Calculated properties

Q: What does DFT (PBE) give for a (001) film of GeO2 (about 9 Å thick, with S for the outermost O)?
A: The mean distance to the closest neighbouring atom is 1.817 Å, the thickness between the outermost atoms is 10.01 Å and the d$_{NN}$ between a substituted site and the rest of the film is 2.038 Å.

Task: estimate the DFT (PBE) result for the (110) surface of CsCl-type CoFe (thickness t = 12.1 Å).
Answer: mean distance to the closest neighbouring atom 2.437 Å, film thickness t from the outermost nuclear positions 10.14 Å and shortest interatomic contact 2.373 Å

Q: What does DFT (PBE) give for a thin (111)-oriented layer of Cu2 Ni1 (~13 Å thick, outermost Cu replaced by Pt)?
A: The mean distance to the closest neighbouring atom is 2.366 Å, the thickness between the outermost atoms is 11.01 Å and the d$_{NN}$ between a substituted site and the rest of the film is 2.337 Å.

Task: estimate the DFT (PBEsol) result for the (11$\bar{2}$0) surface of WC-type vanadium(III) nitride (thickness t = 8.1 Å).
Answer: mean distance to the closest neighbouring atom 1.976 Å, film thickness t from the outermost nuclear positions 6.573 Å and shortest interatomic contact 1.886 Å

Q: What does rev-vdW-DF2 give for a nanosheet of rhombohedral Bi1 Ge1 S4 Sb1 [R3m] (1 monolayer)?
A: The mean distance to the closest neighbouring atom is 2.710 Å, the thickness between the outermost atoms is 9.744 Å and the unit cell dimension a is 3.922 Å.

Q: What does DFT (PBE) give for the (111) surface of iridium (thickness t = 6.7 Å)?
A: The mean distance to the closest neighbouring atom is 2.688 Å, the film thickness t from the outermost nuclear positions is 4.347 Å and the shortest interatomic contact is 2.688 Å.

Task: estimate the DFT (PBEsol) result for the (110) surface of rocksalt strontium monotelluride [Fm$\bar{3}$m] (thickness t = 9.4 Å).
Answer: mean distance to the closest neighbouring atom 3.203 Å, film thickness t from the outermost nuclear positions 7.165 Å and shortest interatomic contact 3.175 Å

Q: What does DFT (PBE) give for a thin (100)-oriented layer of titanium(IV) oxide (~9 Å thick, outermost O replaced by Te)?
A: The mean distance to the closest neighbouring atom is 2.048 Å, the thickness between the outermost atoms is 10.98 Å and the d$_{NN}$ between a substituted site and the rest of the film is 2.763 Å.